Computed values

InAs in F-43m, in shear on (110) along [001], other stresses relaxed; r²SCAN; separation of the indium–arsenic neighbours most extended by the load when sheared to 17.5% strain 2.747 Å; separation of the indium–arsenic neighbours most extended by the load when sheared to 21% strain 2.771 Å; separation of the indium–arsenic neighbours most extended by the load when sheared to 24.5% strain 2.794 Å; separation of the indium–arsenic neighbours most extended by the load when sheared to 26.2% strain 2.803 Å; separation of the indium–arsenic neighbours most extended by the load when sheared to 27.1% strain 2.807 Å; separation of the indium–arsenic neighbours most extended by the load when sheared to 28% strain 2.801 Å